Compound & Space group & Case & Method & Remark & Result \\
\hline
(0001)-oriented α-Al2O3 with a hydroxylated surface (15.3 bridging OH sites/nm²) & - & ordered monolayer of the silanetriol C12H12O3Si (O-H* + R-Si(OH)3 → O-Si(OH)2R* + H2O, R = biphenyl-4-yl), 3.41 molecules per nm², 2 per cell & r²SCAN+rVV10 on rev-vdW-DF2 geometries & not checked against measurements; the silanes aren't cross-linked & SAM formation energy per molecule vs the unfunctionalized surface and gas-phase precursor (negative if exothermic) -0.84 eV \\
the gas-phase reaction BH3(PMe3) → BH3 + PMe3 & - & - & r²SCAN-D4//PBE0-D3(BJ) & this method missed its lab check & bond dissociation enthalpy at 298 K 184.7 kJ mol⁻¹ \\
amorphous HfO2 with 6.7 OH per 100 Å² of surface & - & reaction [C6H5S]* + HfCl4 → Cl* + [C6H5S]HfCl3 at a full inhibitor layer of benzenethiol (bound by PhSH + OH* → C6H5S* + H2O; 4.2 per nm²), less one molecule per cell,, 1.19 nm² cell, gas at 10 Pa & transition-state theory on HSE06-D3(BJ)//r²SCAN+rVV10 & not checked against measurements; in the adsorbed product the ligand only bridges to the surface; one patch of a glass that a learned potential made; with estimated vibrations & Arrhenius activation energy for desorption of the gaseous product at 250 °C 1.19 eV; log10(k_des/s⁻¹) of the gaseous product at 250 °C 8.6 \\
neutral Mo atom interacting with a neutral Hf atom in vacuum & - & lowest electronic state found, classical scattering by the repulsive part of the potential, by centre-of-mass energy & scalar-relativistic r²SCAN & not checked against measurements & transport cross section at 100 eV 4.63 Å²; transport cross section at 300 eV 3.14 Å²; transport cross section at 1000 eV 1.86 Å²; transport cross section at 3000 eV 1.05 Å² \\
interstitial H in a non-crystalline In-Ga-Zn mixed oxide (In:Ga:Zn = 3:1:1 by moles of metal) & - & 168-atom sample no. 3 & HSE06 (relaxed in HSE06) & a learned potential made the glass; not checked against measurements; the RPA puts such levels lower in energy & conduction band minimum minus the (+1/-1) transition level from the lowest formation energy over sites in each charge state (only the hydride included for -1) -1.23 eV; trap depth below E_C of the (+1/-1) level, with the energetically preferred site taken for each charge -0.70 eV \\
C & Fd-3m & B on C's site, neutral, 1 unpaired electron, 1e20 defects/cm³ & PBEsol (partly with r²SCAN force constants) + T-matrix and Boltzmann transport & the same calculation in r2SCAN missed its lab check; leaves out scattering by the defect's spin or reorientation; the change in the bonds probably reaches beyond the atoms calculated; rough, as its electronic state depends on the k-points; the force constants are rough; sensitive to a small gap between the defect's levels & lattice thermal conductivity suppression (1 − κ_L/κ_L,0) at room temperature 46 %; added lattice thermal resistivity Δ(1/κ_L) at room temperature 0.36 m K/kW \\
Mo & Im-3m & in shear on (001) along [100], other stresses relaxed & r²SCAN & - & ε_⊥ (normal to the slip plane) at shear strain γ = 1.4% 0.0 %; ε_⊥ (normal to the slip plane) at shear strain γ = 3.5% 0.0 %; ε_⊥ (normal to the slip plane) at shear strain γ = 7% 0.1 %; ε_⊥ (normal to the slip plane) at shear strain γ = 10.5% 0.2 %; ε_⊥ (normal to the slip plane) at shear strain γ = 14% 0.3 %; ε_⊥ (normal to the slip plane) at shear strain γ = 17.5% 0.7 % \\
IrGe & Pnma & axes b < a < c & r²SCAN + Boltzmann transport with electron-phonon scattering & this method missed its lab check on Hall coefficients for a constant mean free path; so anisotropic that a polycrystal's value can lie far from the mean & initial slope dρ_H/dB of the ordinary Hall resistivity for B ∥ a at 295 K (negative if electron-like) 1.30 ×10⁻¹⁰ m³/C; initial slope dρ_H/dB of the ordinary Hall resistivity for B ∥ b at 295 K (negative if electron-like) 2.37 ×10⁻¹⁰ m³/C; R_H (ordinary, B → 0, B ∥ c, T = 295 K, negative if electron-like) 1.71 ×10⁻¹⁰ m³/C; orientationally averaged weak-field ordinary Hall coefficient at 295 K 1.79 ×10⁻¹⁰ m³/C; phonon-limited Hall mobility at 295 K from direction-averaged transport coefficients 5.3 cm² V⁻¹ s⁻¹ \\
sublimation Zn2(C10H12NO)2(Et)2(s) → Zn2(C10H12NO)2(Et)2(g) (C10H12NO has SMILES CC(C)N=c1cccccc1[O-]) & - & molecular crystal, space group P-1, 1 formula unit per primitive cell & r²SCAN+rVV10//rev-vdW-DF2 & the same calculation in rev-vdW-DF2 missed its lab check on differences between like compounds & electronic sublimation energy (no vibrational corrections) 191.0 kJ mol⁻¹; latent heat of sublimation at 298 K, estimated by subtracting 2RT from the static energy 186.1 kJ mol⁻¹ \\
rutile TiO2 & - & (100) film strained 25% of the way to the lattice of IrO2, space group P42nm & PBEsol & not checked against measurements & strain energy relative to the unstrained cell 11.2 meV per formula unit; mean in-plane stress σ_∥ (tension positive) 2.7 GPa; film in-plane strain set through the basal cell parameter (positive in tension) -0.66 %; strain applied to the film plane via the c lattice parameter (tension positive) 1.83 % \\
RuAl2 & Fddd & - & r²SCAN+rVV10//rev-vdW-DF2 & not checked against measurements & harmonic formation free energy at 200 °C -0.726 eV/atom; harmonic formation free energy at 300 °C -0.720 eV/atom; harmonic formation free energy at 400 °C -0.714 eV/atom \\
H-covered Ge(111) & - & reaction Si3H8(g) + H* → SiH3* + Si2H6(g) (exchange with a surface group; the two bonds swap partners) at a surface Ge atom, 1.25 nm² cell & transition-state theory on ωB97M-V//r²SCAN+rVV10 & not checked against measurements & log10 of the reaction rate per free site in s⁻¹ from the gas at 1 Torr and 300 °C -16.9; log10 of the reaction rate per free site in s⁻¹ from the gas at 1 Torr and 400 °C -14.1; log10 of the reaction rate per free site in s⁻¹ from the gas at 1 Torr and 500 °C -12.0; lg(k/s⁻¹), adsorbed state → TS, at 300 °C -8.6; lg(k/s⁻¹), adsorbed state → TS, at 400 °C -5.5; lg(k/s⁻¹), adsorbed state → TS, at 500 °C -3.1 \\
gaseous LaCl3(AsH3) & - & name: (arsine)trichlorolanthanum & binary-encounter-Bethe (BEB) theory on Hartree-Fock orbitals with an ωB97M-V threshold & not checked against measurements; Hartree-Fock's electronic state may differ from DFT's & Maxwellian EII rate coefficient at kT_e = 2 eV 3.9e-16 m³/s; Maxwellian EII rate coefficient at kT_e = 3 eV 3.8e-15 m³/s; Maxwellian EII rate coefficient at kT_e = 5 eV 2.7e-14 m³/s; Maxwellian EII rate coefficient at kT_e = 10 eV 1.4e-13 m³/s \\
amorphous TiO2 with 4.1 OH per nm² & - & reaction O-H* + HfCp(OMe)3 → O-Hf(C5H5)(OMe)2* + MeOH (HfCp(OMe)3 = (cyclopentadienyl)trimethoxohafnium), 1.46 nm² cell & rev-vdW-DF2//r²SCAN+rVV10 & not checked against measurements; one patch of a glass that a learned potential made & reaction energy from the separated reactants to the adsorbed products -2.03 eV; reaction energy between isolated reactants and isolated products -0.86 eV; desorption energy of the gaseous by-product 1.17 eV \\
the reaction SiCl2F2* → SiClF2* + Cl* on Si-terminated NiSi2(111) & - & - & RPBE//rev-vdW-DF2 & the reactant is unbound in this method, so this means little & E_a from the adsorbed reactant 0.98 eV \\
SiO2(101) (α-cristobalite, 4.9 Cl nm⁻²) & - & surface Cl atom (bonded to O of the adsorbate; 0.3 Å above the adsorbate-free surface's top heavy atom) beside reacted atomic O (turned into ClO (with Cl from the slab, on Si)), coverage 0.61 per nm² & r²SCAN on r²SCAN+rVV10 geometries & other products may be lower; less sure, as electrons probably drifted into a level that the hole pulls down & q_Bader(Cl) with the core hole (hole charge included) 0.65 e \\